Calculated properties

Ag2Te2O5 (space group Ima2, orthorhombic) / r2SCAN+rVV10 shifted to the HSE06 gap / direct optical absorption onset E_onset at 1 μm⁻¹ 3.42 eV / calculated offset of the absorption onset above the band gap 0.31 eV / direct optical absorption onset E_onset at 10 μm⁻¹ 3.95 eV / direct contribution to the absorption coefficient at 589 nm 0.00 per μm / ideal solar cell efficiency for a 0.5 μm thick absorber with direct absorption only 1.4 %
VK2RbF6 (space group P2_1/c, monoclinic) / r2SCAN+U shifted to the HSE06 gap / direct optical absorption onset E_onset at 1 μm⁻¹ 7.47 eV / calculated offset of the absorption onset above the band gap 3.72 eV / direct optical absorption onset E_onset at 10 μm⁻¹ 7.62 eV / direct contribution to the absorption coefficient at 589 nm 0.00 per μm / ideal solar cell efficiency for a 0.5 μm thick absorber with direct absorption only 0.0 %
Er(IO3)3·2H2O (space group P-1) / r2SCAN+rVV10 shifted to the HSE06 gap (remark: 4f levels left out) / direct optical absorption onset E_onset at 1 μm⁻¹ 5.26 eV / calculated offset of the absorption onset above the band gap 0.07 eV / direct optical absorption onset E_onset at 10 μm⁻¹ 5.41 eV / direct contribution to the absorption coefficient at 589 nm 0.00 per μm / ideal solar cell efficiency for a 0.5 μm thick absorber with direct absorption only 0.0 %
TaCu2LaBa2O8 (space group P4/mmm, tetragonal) / r2SCAN shifted to the HSE06 gap / direct optical absorption onset E_onset at 1 μm⁻¹ 3.08 eV / calculated offset of the absorption onset above the band gap 0.43 eV / direct optical absorption onset E_onset at 10 μm⁻¹ 3.38 eV / direct contribution to the absorption coefficient at 589 nm 0.00 per μm / ideal solar cell efficiency for a 0.5 μm thick absorber with direct absorption only 3.1 %
NiYF6 (space group P-1, triclinic) / r2SCAN+U shifted to the HSE06 gap / direct optical absorption onset E_onset at 1 μm⁻¹ 3.17 eV / calculated offset of the absorption onset above the band gap 0.17 eV / direct optical absorption onset E_onset at 10 μm⁻¹ 4.45 eV / direct contribution to the absorption coefficient at 589 nm 0.00 per μm / ideal solar cell efficiency for a 0.5 μm thick absorber with direct absorption only 2.0 %
Ca2SiB2O7 (space group P-421m) / r2SCAN shifted to the HSE06 gap / direct optical absorption onset E_onset at 1 μm⁻¹ 7.89 eV / calculated offset of the absorption onset above the band gap 0.17 eV / direct optical absorption onset E_onset at 10 μm⁻¹ 8.36 eV / direct contribution to the absorption coefficient at 589 nm 0.00 per μm / ideal solar cell efficiency for a 0.5 μm thick absorber with direct absorption only 0.0 %
Rb2TeCl2F4 (space group I4/mmm) / r2SCAN+rVV10 shifted to the HSE06 gap / direct optical absorption onset E_onset at 1 μm⁻¹ 3.93 eV / calculated offset of the absorption onset above the band gap 0.00 eV / direct optical absorption onset E_onset at 10 μm⁻¹ 3.96 eV / direct contribution to the absorption coefficient at 589 nm 0.00 per μm / ideal solar cell efficiency for a 0.5 μm thick absorber with direct absorption only 0.1 %
C4H6N2OS (space group P2_12_12_1, orthorhombic) / r2SCAN+rVV10 shifted to the HSE06 gap / direct optical absorption onset E_onset at 1 μm⁻¹ 4.95 eV / calculated offset of the absorption onset above the band gap 0.01 eV / direct optical absorption onset E_onset at 10 μm⁻¹ 5.05 eV / direct contribution to the absorption coefficient at 589 nm 0.00 per μm / ideal solar cell efficiency for a 0.5 μm thick absorber with direct absorption only 0.0 %
TeO2 (space group C2, monoclinic) / r2SCAN shifted to the HSE06 gap / direct optical absorption onset E_onset at 1 μm⁻¹ 4.38 eV / calculated offset of the absorption onset above the band gap 0.06 eV / direct optical absorption onset E_onset at 10 μm⁻¹ 4.79 eV / direct contribution to the absorption coefficient at 589 nm 0.00 per μm / ideal solar cell efficiency for a 0.5 μm thick absorber with direct absorption only 0.0 %
CdGdCsS3 (space group Cmcm, orthorhombic) / r2SCAN+rVV10 shifted to the HSE06 gap / direct optical absorption onset E_onset at 1 μm⁻¹ 3.89 eV / calculated offset of the absorption onset above the band gap 0.13 eV / direct optical absorption onset E_onset at 10 μm⁻¹ 4.00 eV / direct contribution to the absorption coefficient at 589 nm 0.00 per μm / ideal solar cell efficiency for a 0.5 μm thick absorber with direct absorption only 0.1 %
DySm3O6 (space group R-3, rhombohedral) / r2SCAN shifted to the HSE06 gap (remark: 4f levels left out) / direct optical absorption onset E_onset at 1 μm⁻¹ 5.57 eV / calculated offset of the absorption onset above the band gap 0.08 eV / direct optical absorption onset E_onset at 10 μm⁻¹ 6.44 eV / direct contribution to the absorption coefficient at 589 nm 0.00 per μm / ideal solar cell efficiency for a 0.5 μm thick absorber with direct absorption only 0.0 %
SmBr3 (space group Cmcm) / r2SCAN+rVV10 shifted to the HSE06 gap (remark: 4f levels left out) / direct optical absorption onset E_onset at 1 μm⁻¹ 4.39 eV / calculated offset of the absorption onset above the band gap 0.71 eV / direct optical absorption onset E_onset at 10 μm⁻¹ 4.87 eV / direct contribution to the absorption coefficient at 589 nm 0.00 per μm / ideal solar cell efficiency for a 0.5 μm thick absorber with direct absorption only 0.0 %
VMnMgF6 (space group P4_2nm, tetragonal) / r2SCAN+U shifted to the HSE06 gap / direct optical absorption onset E_onset at 1 μm⁻¹ 4.60 eV / calculated offset of the absorption onset above the band gap 1.20 eV / direct optical absorption onset E_onset at 10 μm⁻¹ 4.83 eV / direct contribution to the absorption coefficient at 589 nm 0.00 per μm / ideal solar cell efficiency for a 0.5 μm thick absorber with direct absorption only 0.0 %
CrO2Cl2 (space group P2_1, monoclinic) / r2SCAN+rVV10 shifted to the HSE06 gap / direct optical absorption onset E_onset at 1 μm⁻¹ 3.50 eV / calculated offset of the absorption onset above the band gap 0.04 eV / direct optical absorption onset E_onset at 10 μm⁻¹ 3.52 eV / direct contribution to the absorption coefficient at 589 nm 0.00 per μm / ideal solar cell efficiency for a 0.5 μm thick absorber with direct absorption only 1.3 %
Pr2SiO4CN2 (space group P-1, triclinic) / r2SCAN shifted to the HSE06 gap (remark: 4f levels left out) / direct optical absorption onset E_onset at 1 μm⁻¹ 5.14 eV / calculated offset of the absorption onset above the band gap 0.04 eV / direct optical absorption onset E_onset at 10 μm⁻¹ 5.44 eV / direct contribution to the absorption coefficient at 589 nm 0.00 per μm / ideal solar cell efficiency for a 0.5 μm thick absorber with direct absorption only 0.0 %
Cu3P2O8 (space group P2_1/c, monoclinic) / r2SCAN shifted to the HSE06 gap / direct optical absorption onset E_onset at 1 μm⁻¹ 3.77 eV / calculated offset of the absorption onset above the band gap 0.18 eV / direct optical absorption onset E_onset at 10 μm⁻¹ 4.02 eV / direct contribution to the absorption coefficient at 589 nm 0.00 per μm / ideal solar cell efficiency for a 0.5 μm thick absorber with direct absorption only 0.4 %